Calculated properties

[PBE+U] PbFeF4 (No. 140): cell parameter a = 5.832 Å, unit-cell edge length c = 11.23 Å